DFT results

With r2SCAN+rVV10//rev-vdW-DF2, we obtain for the decomposition of surface-bound CH3CH2I to surface-bound CH3CHI and hydrogen adatom on Ru(0001) (remark: not checked against measurements) an energy change of the surface reaction, each species adsorbed on its own of 1.46 eV. With DFT (r2SCAN), we obtain for an O atom (bonded to 2 In and 1 Zn; to 3 In and 1 Zn without the defect; 3.74 Å from the defect) at interstitial H (charge -1; as a hydroxyl; nearest metals Zn at 2.3 Å, In at 2.5 Å, In at 2.6 Å, In at 2.8 Å and In at 2.8 Å) in amorphous In-Zn-O with In:Zn = 1:1 (remark: such values missed their lab check; a learned potential made the glass; metals trap two of the electrons, and in HSE06 such forms are almost never as stable as charge +1; includes a lasting rearrangement of the glass) a ¹⁷O quadrupolar coupling constant C_Q of 1.79 MHz and an electric-field-gradient (EFG) asymmetry η of 0.35. Calculations on dichlorobis(cyclopentadienyl)hafnium adsorbed on a full inhibitor layer of acetic acid (bound by AcOH + OH* → C2H3O2* + H2O; 6.7 per nm²), less one molecule per cell, on a-HfO2 (6.7 OH/nm²) (A = 1.19 nm², P = 10 Pa) with transition-state theory on HSE06-D3(BJ)//r2SCAN+rVV10 (remark: not checked against measurements; a better pose may have been missed; one patch of a glass that a learned potential made; with estimated vibrations) yield a log10 θeq of the intact molecule at 250 °C, neglecting reactions of -6.8. Calculations on one Mo atom on a free-standing 1H-MoSe2 monolayer with a top-bottom Se vacancy pair at the closest possible separation with r2SCAN+rVV10 (remark: this method missed its lab check) yield an adsorption energy at the most stable site, relative to the isolated atom (positive = bound) of 3.83 eV, a transition-state energy relative to the isolated atom, for passage through the sheet of -2.16 eV, a most favourable site energy per Mo atom relative to bulk Mo of 2.16 eV, a relative energy of the pass-through transition state (zero: Mo atom in its bulk) of 3.83 eV, a ΔE at the most stable site, relative to an adatom on the defect-free sheet of -2.86 eV and a transition-state energy for passing through the sheet, relative to an adatom on the pristine sheet of -1.19 eV. With harmonic transition-state theory on RPBE//rev-vdW-DF2, we obtain for the reaction Al(N(CH3)2)(iPr-amd)* → Al(N(CH3)2)* + iPr-amd* on Al/Ni-terminated NiAl(110) (iPr-amd: N,N'-diisopropylacetamidinate) (remark: the saddle has no imaginary mode on a rigid slab; DFT didn't follow the whole path) a log10(kf/s⁻¹) at 200 °C of -3.8, a log10(kf/s⁻¹) at 300 °C of -0.7, a log10(kf/s⁻¹) at 400 °C of 1.4 and a common logarithm of the rate constant of the back reaction in s⁻¹ per site, at 300 °C and unit coverages of 6.3. With HSE06 on r2SCAN+rVV10 geometries, we obtain for a free-standing (-111) film of 3 cation layers cut from monoclinic (P21/c) Hf0.5Zr0.5O2 (Hf and Zr in alternate planes, with 4 H2O taken up on each face per 44 Å² cell) (remark: not checked against measurements; some molecules are loosely bound and turn easily; sensitive to the arrangement of H; the k-mesh can miss a band edge) an electron affinity from the bulk CBM, averaged over both surfaces of 0.93 eV. With DD-PBE0 on HSE06 geometries, we obtain for interstitial Au in beta-Si3N4 [P63/m] (charge 0, spin 1/2, about C3h symmetry, nucleus: Si with 4 N at 1.72 to 1.75 Å, 3.09 Å from the atom with the most spin, mean of 6 alike) (remark: the isotropic part lacks core polarization) a Fermi-contact hyperfine coupling a for silicon-29 of -0.85 MHz and a ²⁹Si anisotropic HFCC A_aniso (A∥ = A_iso + 2A_aniso) of -0.55 MHz. With DFT (r2SCAN), we obtain for the Co-doped Σ17(410)[001] symmetric tilt grain boundary in fcc Cu (on a Cu site at a distance of 2.7 Å from the grain boundary plane, 1 solute atom per 0.79 nm² of boundary) (remark: this method missed its lab check) an E_seg relative to a substitutional site in bulk Cu (negative if bound) of 0.03 eV.